Calculated properties

Compound, Symmetry, Method, Result
orthorhombic S3 Sc2, "Fddd, #70", r2SCAN, mean on site force constant (Sc) 137 N/m; mean on site force constant (S) 120 N/m
trigonal Cl6 Hf1 Ni1, "P-31c, #163", r2SCAN+U+rVV10, mean on site force constant (Ni) 109 N/m; mean on site force constant (Hf) 242 N/m; mean on site force constant (Cl) 94 N/m
trigonal Ba6 O18 Pt1 Ti5, "P3m1, #156", r2SCAN, mean on site force constant (Ba) 109 N/m; mean on site force constant (Pt) 657 N/m; mean on site force constant (Ti) 331 N/m; mean on site force constant (O) 176 N/m
CdSnSbP, I212121, r2SCAN+rVV10, mean on site force constant (Cd) 84 N/m; mean on site force constant (Sn) 154 N/m; mean on site force constant (Sb) 137 N/m; mean on site force constant (P) 136 N/m
C3H5Cl3MnN2, C2/c, r2SCAN+rVV10, mean on site force constant (Mn) 86 N/m; mean on site force constant (C) 840 N/m; mean on site force constant (N) 892 N/m; mean on site force constant (H) 229 N/m; mean on site force constant (Cl) 60 N/m
orthorhombic La4 N2 Te3, "Pnma, #62", r2SCAN+rVV10, mean on site force constant (La) 144 N/m; mean on site force constant (N) 142 N/m; mean on site force constant (Te) 71 N/m
Y2Zr2O7 pyrochlore, -, r2SCAN, mean on site force constant (Y) 156 N/m; mean on site force constant (Zr) 353 N/m; mean on site force constant (O) 188 N/m
monoclinic Br6 Mo1 Rb1, "C2/c, #15", r2SCAN+U+rVV10, mean on site force constant (Rb) 32 N/m; mean on site force constant (Mo) 201 N/m; mean on site force constant (Br) 68 N/m
Ag2SiO3, P212121, r2SCAN, mean on site force constant (Ag) 88 N/m; mean on site force constant (Si) 688 N/m; mean on site force constant (O) 294 N/m
NH4BAsO4F, Cc, r2SCAN+rVV10, mean on site force constant (N) 1048 N/m; mean on site force constant (H) 262 N/m; mean on site force constant (B) 513 N/m; mean on site force constant (As) 813 N/m; mean on site force constant (O) 337 N/m; mean on site force constant (F) 216 N/m
monoclinic Cu1 F8 Zn2, "C2/m, #12", r2SCAN, mean on site force constant (Cu) 423 N/m; mean on site force constant (Zn) 202 N/m; mean on site force constant (F) 112 N/m
triclinic P1 S2 Se2 Y1, "P-1, #2", r2SCAN+rVV10, mean on site force constant (Y) 123 N/m; mean on site force constant (P) 340 N/m; mean on site force constant (Se) 125 N/m; mean on site force constant (S) 156 N/m
trigonal Cu1 Mn1 Na1 Se2, "P3m1, #156", r2SCAN, mean on site force constant (Na) 29 N/m; mean on site force constant (Cu) 39 N/m; mean on site force constant (Mn) 101 N/m; mean on site force constant (Se) 105 N/m
orthorhombic Ni1 O4 Te1, "Imma, #74", r2SCAN+U, mean on site force constant (Ni) 215 N/m; mean on site force constant (Te) 673 N/m; mean on site force constant (O) 227 N/m
tetragonal Al1 Cr1 O6 Pd1, "P4_2nm, #102", r2SCAN, mean on site force constant (Pd) 614 N/m; mean on site force constant (Al) 273 N/m; mean on site force constant (Cr) 371 N/m; mean on site force constant (O) 262 N/m
monoclinic C6H3Li2N3O7, "P2_1, #4", r2SCAN+rVV10, mean on site force constant (Li) 65 N/m; mean on site force constant (C) 815 N/m; mean on site force constant (O) 434 N/m; mean on site force constant (N) 744 N/m; mean on site force constant (H) 191 N/m
hexagonal P1 Ru1 Ti1, "P-62m, #189", r2SCAN, mean on site force constant (Ti) 127 N/m; mean on site force constant (Ru) 216 N/m; mean on site force constant (P) 214 N/m
orthorhombic Ba1 Nb2 O6, "C222_1, #20", r2SCAN, mean on site force constant (Ba) 77 N/m; mean on site force constant (Nb) 480 N/m; mean on site force constant (O) 206 N/m
hexagonal Gd1 O19 Ta7, "P-6c2, #188", r2SCAN, mean on site force constant (Gd) 152 N/m; mean on site force constant (Ta) 492 N/m; mean on site force constant (O) 247 N/m
monoclinic As1 In1 S1, "P2_1/m, #11", r2SCAN+rVV10, mean on site force constant (In) 97 N/m; mean on site force constant (As) 120 N/m; mean on site force constant (S) 93 N/m
orthorhombic Be2 Cd1 Se3, "Fdd2, #43", r2SCAN, mean on site force constant (Cd) 106 N/m; mean on site force constant (Be) 104 N/m; mean on site force constant (Se) 147 N/m
orthorhombic Ge5 Ti6, "Ibam, #72", r2SCAN, mean on site force constant (Ti) 159 N/m; mean on site force constant (Ge) 158 N/m
BaSrGeO4, P212121, r2SCAN, mean on site force constant (Ba) 95 N/m; mean on site force constant (Sr) 113 N/m; mean on site force constant (Ge) 602 N/m; mean on site force constant (O) 198 N/m
orthorhombic Ba(SCN)Cl·H2O, "Pnma, #62", r2SCAN+rVV10, mean on site force constant (Cl) 46 N/m